{"formula": "InGa2AlS6 (indium gallium aluminum sulfide)", "sg": "C2/c, monoclinic", "case": "(001)-oriented surface, 6.2 Å slab", "xc": "HSE06 hybrid DFT", "mean nearest-neighbour distance [Å]": 2.271, "vertical distance between the film's topmost and bottommost nuclei [Å]": 5.801, "minimum interatomic distance [Å]": 2.225}
{"formula": "intermetallic Ca2Cu2Ga(100)", "sg": "Immm, orthorhombic", "case": "6.3 Å slab", "xc": "r2SCAN meta-GGA", "mean nearest-neighbour distance [Å]": 2.657, "vertical distance between the film's topmost and bottommost nuclei [Å]": 4.498, "minimum interatomic distance [Å]": 2.387}
{"formula": "intermetallic Ag3Sn(0001)", "sg": "P63/mmc, hexagonal", "case": "4.7 Å slab", "xc": "r2SCAN meta-GGA", "mean nearest-neighbour distance [Å]": 2.947, "vertical distance between the film's topmost and bottommost nuclei [Å]": 2.406, "minimum interatomic distance [Å]": 2.947}
{"formula": "Ba2BiNbO6 (barium bismuth niobium oxide)", "sg": "C2/m, monoclinic", "case": "(010)-oriented surface, 6.0 Å slab", "xc": "HSE06 hybrid DFT", "mean nearest-neighbour distance [Å]": 2.081, "vertical distance between the film's topmost and bottommost nuclei [Å]": 4.943, "minimum interatomic distance [Å]": 1.807}
{"formula": "VMo2", "case": "(010) film, about 11 Å thick ({110} on the underlying cubic axes), with Cr for the outermost V", "xc": "DFT (PBEsol)", "mean nearest-neighbour distance [Å]": 2.530, "thickness excluding van der Waals radii [Å]": 8.580, "distance from a substituted site to the nearest host atom in the film [Å]": 2.429}
{"formula": "Ca2PbBr6 (calcium lead bromide)", "sg": "P-31m, trigonal", "case": "(10-10)-oriented surface, 12.6 Å slab", "xc": "HSE06 hybrid DFT", "mean nearest-neighbour distance [Å]": 2.844, "vertical distance between the film's topmost and bottommost nuclei [Å]": 11.11, "minimum interatomic distance [Å]": 2.775}
{"formula": "Heusler ScPd2Sn", "sg": "Fm-3m", "case": "(110) surface, 6.9 Å film", "xc": "r2SCAN meta-GGA", "mean nearest-neighbour distance [Å]": 2.754, "vertical distance between the film's topmost and bottommost nuclei [Å]": 4.712, "minimum interatomic distance [Å]": 2.698}
{"formula": "CrRh2", "case": "(010) film, about 14 Å thick ({10-10} on the underlying hexagonal axes), with Ni for the outermost Rh", "xc": "DFT (PBEsol)", "mean nearest-neighbour distance [Å]": 2.549, "thickness excluding van der Waals radii [Å]": 11.80, "distance from a substituted site to the nearest host atom in the film [Å]": 2.484}
{"formula": "intermetallic CaMgAg5(100)", "sg": "I-4m2, tetragonal", "case": "10.6 Å slab", "xc": "r2SCAN meta-GGA", "mean nearest-neighbour distance [Å]": 2.790, "vertical distance between the film's topmost and bottommost nuclei [Å]": 9.770, "minimum interatomic distance [Å]": 2.691}
{"formula": "intermetallic MgIr2Zn6", "case": "(11-20) surface slab, ~7 Å thick ({10-10} of the parent hexagonal lattice), outermost Zn replaced by In", "xc": "DFT (PBEsol)", "mean nearest-neighbour distance [Å]": 2.632, "thickness excluding van der Waals radii [Å]": 7.296, "distance from a substituted site to the nearest host atom in the film [Å]": 2.797}
{"formula": "Ba3SnCl2", "sg": "Immm", "case": "(010) surface, 9.9 Å film", "xc": "r2SCAN meta-GGA", "mean nearest-neighbour distance [Å]": 3.295, "vertical distance between the film's topmost and bottommost nuclei [Å]": 6.748, "minimum interatomic distance [Å]": 3.226}
{"formula": "MgO", "sg": "P63mc", "case": "(11-20) surface, 8.1 Å film", "xc": "HSE06 hybrid DFT", "mean nearest-neighbour distance [Å]": 1.925, "vertical distance between the film's topmost and bottommost nuclei [Å]": 6.423, "minimum interatomic distance [Å]": 1.876}
{"formula": "intermetallic FeCo3Ni8(10-10)", "sg": "P-31m, trigonal", "case": "7.4 Å slab", "xc": "DFT (PBEsol)", "mean nearest-neighbour distance [Å]": 2.375, "vertical distance between the film's topmost and bottommost nuclei [Å]": 6.009, "minimum interatomic distance [Å]": 2.333}
{"formula": "intermetallic MgHfZn", "case": "(100) surface slab, around 8 angstroms thick, outermost magnesium swapped out for cadmium", "xc": "DFT (PBEsol)", "mean nearest-neighbour distance [Å]": 2.804, "thickness excluding van der Waals radii [Å]": 6.895, "distance from a substituted site to the nearest host atom in the film [Å]": 2.694}
{"formula": "MgTaN2 (magnesium tantalum nitride)", "sg": "I41/amd, tetragonal", "case": "(101)-oriented surface, 11.5 Å slab", "xc": "r2SCAN meta-GGA", "mean nearest-neighbour distance [Å]": 2.084, "vertical distance between the film's topmost and bottommost nuclei [Å]": 10.79, "minimum interatomic distance [Å]": 1.900}
{"formula": "Co3Ni2Al5", "case": "(101) film, about 11 Å thick ({510} on the underlying cubic axes), with Cu for the outermost Al", "xc": "DFT (PBEsol)", "mean nearest-neighbour distance [Å]": 2.417, "thickness excluding van der Waals radii [Å]": 10.31, "distance from a substituted site to the nearest host atom in the film [Å]": 2.427}
{"formula": "La4CSe3(010)", "sg": "P2/c, monoclinic", "case": "8.4 Å slab", "xc": "r2SCAN meta-GGA", "mean nearest-neighbour distance [Å]": 2.749, "vertical distance between the film's topmost and bottommost nuclei [Å]": 6.616, "minimum interatomic distance [Å]": 2.453}
{"formula": "intermetallic Zr6Fe7(10-11)", "sg": "R-3m, rhombohedral", "case": "8.5 Å slab", "xc": "DFT (PBEsol)", "mean nearest-neighbour distance [Å]": 2.538, "vertical distance between the film's topmost and bottommost nuclei [Å]": 7.748, "minimum interatomic distance [Å]": 2.309}
{"formula": "ZrTiGe (zirconium titanium germanide)", "sg": "P-62m, hexagonal", "case": "(10-10)-oriented surface, 18.3 Å slab", "xc": "r2SCAN meta-GGA", "mean nearest-neighbour distance [Å]": 2.683, "vertical distance between the film's topmost and bottommost nuclei [Å]": 16.91, "minimum interatomic distance [Å]": 2.570}
{"formula": "CuSe2Cl", "sg": "P21/c", "case": "sheet, 5 layers", "xc": "r2SCAN+D3(BJ)", "mean nearest-neighbour distance [Å]": 2.286, "thickness excluding van der Waals radii [Å]": 23.12, "mean interlayer d-spacing [Å]": 5.069}
{"formula": "La3Pt3Ni", "sg": "Imm2", "case": "(100) surface, 10.1 Å film", "xc": "r2SCAN meta-GGA", "mean nearest-neighbour distance [Å]": 2.724, "vertical distance between the film's topmost and bottommost nuclei [Å]": 8.353, "minimum interatomic distance [Å]": 2.372}
{"formula": "BaNiGe", "case": "(001) film, about 8 Å thick (on the ordered crystal's own axes), with Si for the outermost Ge", "xc": "DFT (PBEsol)", "mean nearest-neighbour distance [Å]": 2.530, "thickness excluding van der Waals radii [Å]": 6.388, "distance from a substituted site to the nearest host atom in the film [Å]": 2.179}
{"formula": "WB", "case": "(100) film, about 10 Å thick, with Mo for the outermost W", "xc": "DFT (PBEsol)", "mean nearest-neighbour distance [Å]": 2.055, "thickness excluding van der Waals radii [Å]": 7.825, "distance from a substituted site to the nearest host atom in the film [Å]": 2.202}
{"formula": "Cs2TlRuF6 (cesium thallium ruthenium fluoride)", "sg": "Fm-3m, cubic", "case": "(110)-oriented surface, 13.0 Å slab", "xc": "r2SCAN meta-GGA", "mean nearest-neighbour distance [Å]": 2.254, "vertical distance between the film's topmost and bottommost nuclei [Å]": 11.95, "minimum interatomic distance [Å]": 1.952}